DFT results

| formula | space group | system | method | remark | result |
|---|---|---|---|---|---|
| HfRe3S4Te4 | R3m | neutral sulfur vacancy defect (next to 1 Hf and 2 Re), supercell size: 24 atoms | r²SCAN | - | mean outward shift of the defect site's first shell of neighbours -0.074 Å; largest shift of a host atom 0.168 Å |
| intermetallic Ru2Co5 | R-3m | (0001) slab, slab thickness = 14.2 Å | r²SCAN | - | net moment 1.5 μB/atom |
| Sr4BiTe2Br | I4/mmm | - | HSE06 | - | volume 38 Å³/atom |
| Ti8N3O | C2/m | neutral nitrogen self-interstitial, 36-atom cell, chemical potentials of the pure elements | PBEsol | - | defect formation energy -3.7 eV |
| calcium tin sulfide CaSn2S5 | Pmmn | sheet, 1-layer | HISS | - | ionization energy 7.4 eV |
| rubidium lithium fluoride RbLi2F3 | I4/mmm | (1 0 0) slab, slab thickness = 5.8 Å | HSE06 | - | surface energy 0.4 J/m2 |
| sodium mercury bismuth fluoride NaHgBiF6 | P3 | neutral fluorine self-interstitial, supercell size: 27 atoms | optB88-vdW | - | net spin moment of the cell 1 μB; largest spin moment on one atom 0.552 μB |
| strontium palladium phosphide SrPdP | I41md | (1 0 0) slab, slab thickness = 8.4 Å | MS1 | - | density of states within about 0.2 eV of the Fermi level 0.623 states/eV per atom |
| intermetallic Co2NiAl3 | P3m1 | (11-20) slab, slab thickness = 6.7 Å | HISS | doubtful | work function 4.1 eV |
| hafnium platinum sulfide HfPt2S6 | R-3 | sheet, N = 2 layers | rVV10 | - | electron affinity 4.9 eV |
| spinel GeCu2O4 | I41/amd | P substituting for Cu, 1 in 8 | HSE06 | doubtful: the moment doesn't fit the electron count, so bands are partly filled on this k-mesh | calculated gap between filled and empty levels 0.000 eV; net spin moment of the cell 0.501 μB; largest spin moment on one atom 0.778 μB |
| FeCuO3 | R-3 | - | HSE06 | not the ground state | largest spin moment on one atom 1.353 μB |
| ruthenium osmium telluride RuOsTe4 | P2/m | (1 1 0) slab, slab thickness = 6.4 Å | r²SCAN | - | surface energy 0.8 J/m2 |
| sinoite (Si2N2O) | - | selenium replacing oxygen, site fraction 1/12 | HSE06 | - | calculated widest gap near the Fermi level 5.970 eV; calculated gap between filled and empty levels 5.970 eV |
| Ag4BiSb3O4S4 | I4mm | - | HSE06+D3 | - | volume 17 Å³/atom |
| epsilon-HFeO2 | - | - | LDA | - | net moment 0.7 μB/atom |
| intermetallic Mg3Sc4Hf | P4/mmm | (1 1 0) slab, slab thickness = 11.4 Å | optB88-vdW | - | work function 3.5 eV |
| full-Heusler Co2FeAl | - | gold replacing aluminum, site fraction 1/8 | PBEsol | - | density of states within about 0.4 eV of the Fermi level 0.501 states/eV per atom; spin polarisation near the Fermi level -5.61 %; net spin moment of the cell 38.65 μB; largest spin moment on one atom 2.706 μB |
| Mg2TiSiN4 | Pmn21 | - | PBEsol | - | calculated widest gap near the Fermi level 2.659 eV; calculated gap between filled and empty levels 2.659 eV |
| vanadium gallium carbide V4GaC3 | P63/mmc | - | SevenNet-l3i5 (machine-learned potential) | - | bulk modulus 233 GPa |
| ordered Ga0.5Al0.5P0.5Sb0.5 | P3m1 | neutral gallium-on-phosphorus antisite defect (site 1 of 3), 48-atom cell, chemical potentials of the pure elements | LDA | doubtful: it includes the strain energy of another functional's geometry | defect formation energy 1.9 eV |
| copper gallium silicide Cu8GaSi2 | Immm | - | r²SCAN | - | energy of formation 0.0 eV/atom |
| InSn3Bi | P21/m | - | HSE12s+SOC | - | calculated band gap 0.0 eV |
| Sr2In3 | Fdd2 | (100) surface, 5.6 Å film | PET-OMAD-S (machine-learned potential) | - | surface energy 0.6 J/m2 |